First-principles data

Crystal	Symmetry	Case	Theory	Remark	Result
rutile tin dioxide	P4$_2$/mnm, #136	$\mathrm{Bi_{Sn}}$, charge 0, spin 1/2, about D2h symmetry, nucleus: Sn with 6 O at 2.06 to 2.07 Å, 4.75 Å from the atom with the most spin, mean of 4 alike	DFT-HSE06	-	net spin on the atom (in its Voronoi cell) 0.001 electrons; net s spin on the atom (in its PAW sphere) 0.001 electrons
trigonal Ni$_2$Al$_3$	P$\bar{3}$m1, #164	vacancy-mediated palladium diffusion, on the Ni sublattice, in a pair with one Ni vacancy	optB86b-vdW on r²SCAN geometries	not checked against measurements	solute-vacancy binding energy (positive if they attract) 0.04 eV
amorphous 3:1:2 indium-gallium-zinc oxide	-	O atom (neighbours Zn at 1.94 Å (which has 4 O), In at 2.08 Å (6 O), In at 2.21 Å (6 O), In at 2.28 Å (6 O); 2.69 Å from the defect) at interstitial H (charge -1; as H on metal; nearest metals In at 1.8 Å, Zn at 2.0 Å, Ga at 2.7 Å, In at 2.8 Å and Zn at 2.9 Å)	r²SCAN ΔSCF	not checked against measurements; a learned potential made the glass; usually not the lowest form at this charge; includes a lasting rearrangement of the glass; without the cell's charged background, about 0.2 eV higher per unit of positive charge	core-level O 1s binding-energy shift (relative to its element's mean in the defect-free film) -0.48 eV
x = 1.5 composition of a-SiOₓ modeled by Si$_{44}$O$_{66}$	-	reaction Si-O + HCl → Si-Cl + H-O of one molecule with one Si-O bond, for the bond with the lowest-energy transition state found	rev-vdW-DF2 on r²SCAN+rVV10 geometries	barely checked against measurements; the glass is a bond-switching model; probably about 0.2 eV too low, to judge by coupled cluster on molecules	activation barrier (from the molecule's lowest state beside the bond) 0.57 eV
free-standing (101) slab of polar orthorhombic (Pca21) HfO$_2$ with 8 cation layers	-	P ∥ c, F⁻(ads) on the P+ face and substitutional F_O on the P− face, 2 of each per 36 Å² cell	PBEsol on r²SCAN+rVV10 geometries	not checked against measurements; includes the effect of the field from its faces' net charge; the bare film is only metastable; it may have no barrier to the lower form; only metastable	energy change from the bare film (per pair of charges put on the faces, taking up HF and giving off H2O, negative if favorable) -2.723 eV
gaseous H3PO4	-	name: phosphoric acid	binary-encounter-Bethe (BEB) theory on Hartree-Fock orbitals with an ωB97M-V threshold	this method missed its lab check	peak total electron-impact ionization cross section 8.72 Å²
clean (10$\bar{1}$0) surface of wurtzite ZnO	-	surface Zn atom (bonded to 3 O, and to N of the adsorbate; 0.1 Å above the adsorbate-free surface's top heavy atom; one of 2 alike) beside the adsorbed product of the step Sn(NMe2)4 → Sn(NMe2)3* + NMe2*, adsorbed at an areal density of 0.75/nm²	r²SCAN ΔSCF on r²SCAN+rVV10 geometries	its lab check passed, but had no case like this; the product may have lower forms	core-level Zn 2p3/2 binding-energy shift (relative to the substrate's own line) -0.08 eV; initial-state part of the Zn 2p3/2 shift (relative to the substrate's own line) -0.04 eV; final-state (screening) part of the Zn 2p3/2 shift (relative to the substrate's own line) -0.04 eV
cubic copper (Cu)	Fm$\bar{3}$m, #225	Mn_Cu–Cl_Cu defect pair, supercell of 108 sites, pair distance 2.45 Å, ideal sites 2.53 Å apart, 4 shared host neighbours	DFT-r2SCAN	-	change in the relaxation volume on pairing 0.2 Å³; largest displacement of a host atom 0.14 Å; Bader charge of Mn 0.77 e; shortest Mn-Cu distance 2.53 Å; displacement of Mn off the lattice site 0.03 Å; Bader charge of Cl -0.64 e
polar orthorhombic (Pca21) Hf$_{0.75}$Zr$_{0.25}$O$_2$ with La on 12.5% of the cation sites and compensating vacancies on 3.12% of the O sites	-	all stresses relaxed to zero, one SQS model Hf$_{21}$Zr$_7$La$_4$O$_{62}$, homogeneous (not domain-wall) switching with polar and spacer layers swapped	HSE06 on r²SCAN+rVV10 geometries	the band's highest image may be no saddle	theoretical band gap (at the transition state) 4.89 eV
single interstitial Sc atom in a-Si$_2$N$_2$O	-	ground-state site in each structural model, averaged over models	DFT-r2SCAN	not checked against measurements; a learned potential made the glass; the guest binds to a flaw of the glass in some cells	transition level above valence band (+3/+1) 0.52 eV
amorphous SiO$_2$ with 4.1 OH groups/nm²	-	C atom (in C5H5Zr; bonded to H, 2 C and Zr; one of 5 alike) of the adsorbed product of the step O-H* + (O)2Zr(C5H5)(NMe2)* → (O)3Zr(C5H5)* + HNMe2 (earlier: ZrCp(NMe2)3 binds at O-H and loses NMe2 as HNMe2, then the grafted group loses NMe2 as HNMe2 to another O-H), adsorbed at an areal density of 0.69/nm²	PBEsol ΔSCF on r²SCAN+rVV10 geometries	its lab check passed, but had no case like this; one small patch, and a learned potential made the glass; the surface is metastable, as it has a lower form; the product may have lower forms	core-level C 1s binding energy (from the vacuum level of the adsorbate-free surface, calibrated to one measured line) 290.57 eV
reconstructed bare β-Si$_3$N$_4$(0001)	-	one impact of a neutral 25 eV H atom, 0 K slab, normal-incidence trajectory whose line lies 1.78 Å from N 0.8 Å under the top and 0.46 Å from Si 1.9 Å under the top, taken at the projectile's force maximum	HSE06 on r²SCAN geometries	not checked against measurements; one trajectory, not a mean	potential energy (relative to the slab at rest and the projectile far away) 16.81 eV
loss of one H atom from adsorbed RuHCl3 to the Al/Ru-terminated RuAl(110) surface, leaving RuCl3* and H*	-	-	optB88-vdW//rev-vdW-DF2	this method puts whole depositions too far uphill	reaction energy (each species adsorbed separately) 0.22 eV
rutile GeO2	P42/mnm	Sb on Ge's site next to a vacancy of Ge, charge -2, spin 1/2, about C1 symmetry, nucleus: Sb with 6 O at 1.86 to 2.04 Å, part of the defect, 4.44 Å from the atom with the most spin	r²SCAN on HSE06 geometries	the sign means little, as η is near 1	quadrupole coupling eQVzz/h of ¹²¹Sb -147 MHz
gallium arsenide (GaAs)	-	$\mathrm{Ir_{Ga}}$, charge 0, spin 1, about Cs symmetry, nucleus: Ir with 4 As at 2.38 to 2.41 Å, part of the defect and with the most spin	PBEsol on HSE06 geometries	the ground state is unsure	net spin on the atom (in its Voronoi cell) 0.735 electrons
rhombohedral BTO	-	$\mathrm{Au_{Ti}}$	DFT-r2SCAN	this charge state isn't settled	Bader charge of the Au atom (defect charge -1) 1.24 e
water-induced Si–Si bond scission in the SiH$_2$(SiH$_3$)-SiH$_3$ cluster model of silicon in aqueous solution	-	microsolvated by 2 additional waters, in pure water, direct adduct-free channel	r²SCAN-D4/SMD//B3LYP-D4	this method missed its lab check	Gibbs energy barrier at 25 °C (largest rise from the reactants or any minimum reached first) 142.7 kJ/mol; log10 of the Eyring rate per bond in s⁻¹ (25 °C, in pure water) -12.2
(2×1)-reconstructed Si$_{0.5}$Ge$_{0.5}$(100) surface with each dimer atom terminated by one chlorine atom	-	etch step (*Ge)GeCl3 + *Si-Cl → *Ge-*Si + GeCl4(g), where the two that stay were already bonded before the step (GeCl4 leaving, with a neighbour's Cl; once the site has reacted with 2 HCl), Ge site with initial bond lengths Ge–Cl 2.15, 2.15, 2.16 Å and Ge–Ge 2.49 Å, 2.49 Å bond cleaved, 1.22 nm² cell	RPBE//r²SCAN+rVV10	r2SCAN+rVV10 missed its lab check on barriers; a better way to the gas may need less; includes the strain of a crowded layer; one random arrangement of the alloy	overall barrier (largest rise from any state to a later one, desorption included) 0.46 eV
ordered Hf$_{0.5}$Zr$_{0.5}$O$_2$	Cmmm, #65	$\mathrm{Er_{Hf}}$, under the most favourable growth conditions for the dopant, Δμ_Er = -8.1 eV and Δμ_Hf = -9.21 eV relative to the elemental phases	r²SCAN with HSE06 band edges	the host itself is unstable; the chemical potentials are unsure; the guest's 4f shell is frozen; not checked against measurements	formation energy with Fermi level at valence band top (charge +1) 2.00 eV
amorphous 10:1:1 indium-gallium-zinc oxide	-	O atom (neighbours Ga at 1.87 Å (which has 4 O), Zn at 1.89 Å (4 O), In at 2.24 Å (5 O), In at 2.55 Å (5 O)), melt-quench model no. 7, without defects, 1 eV smearing, energy calibration from the experimental ZnO peak position	LAK with a full core hole on r²SCAN geometries	such values missed their lab check; a learned potential made the glass	onset of the O K-edge absorption (where the cross-section reaches 0.25 Mb) 531.91 eV; centroid of the O K-edge absorption (over 528 to 548 eV) 538.52 eV; peak energy of the O K-edge absorption (1st of 3 peaks) 533.8 eV; peak energy of the O K-edge absorption (2nd of 3 peaks) 537.8 eV; peak energy of the O K-edge absorption (3rd of 3 peaks) 544.4 eV
reaction Sc(MeCp)3* → Sc(cyclo[C(CH2)CHCHCHCH])(MeCp)2* + H* on Al/Sc-terminated Al3Sc(111) precovered with 6.9 CH3 per nm²	-	lateral cell area: 2.03 nm²	r²SCAN+rVV10//rev-vdW-DF2	the same calculation in rev-vdW-DF2 missed its lab check on clean surfaces' barriers; the surface itself rearranges; the layer rearranges into a higher form than its reference, and a lower one may exist	activation barrier from the adsorbed reactant 1.47 eV; energy of the transition state relative to the gas-phase reactant 0.84 eV
the second transition state in the aqueous cleavage of the Si-H bond of SiF3-H by HF2⁻ with NH4⁺	-	3 further explicit waters, etchant at 1 mol/L, its parts already together, associative path; at this point: Si-F forms	ωB97M-V/SMD//B3LYP-D4	-	Si-H Wiberg bond order (bond to the leaving group) 0.82; intrinsic atomic orbital charge on the central Si 1.78 e; intrinsic atomic orbital charge on the leaving H -0.24 e; Si-F Wiberg bond order (forming bond) 0.06
GaN(000$\bar{1}$):H	-	reaction AlCH3(g) + H* → AlH(CH3)* (insertion in a surface bond) at a surface N atom, θ(H) = 3/4, in-plane cell area 1.05 nm²	r²SCAN+rVV10	-	zero-point correction to the activation barrier (from the adsorbed state) -0.18 eV; zero-point correction to the transition-state energy (relative to the separated reactants) -0.10 eV; zero-point correction to the adsorption energy before reaction 0.07 eV; zero-point correction to the reaction energy (from the separated reactants to the product) -0.01 eV
hexagonal lanthana	-	$\mathrm{Ge_{La}}$, charge 0, spin 1/2, about C3v symmetry, nucleus: O with 5 La at 2.39 to 2.84 Å, 3.39 Å from the atom with the most spin, mean of 3 alike	PBEsol on HSE06 geometries	this charge is never the stable one	isotropic ¹⁷O hyperfine coupling a -4.28 MHz; axial ¹⁷O hyperfine coupling b (A∥ = a + 2b) -1.06 MHz; quadrupole coupling eQVzz/h of ¹⁷O 1.34 MHz; net spin on the atom (in its Voronoi cell) 0.015 electrons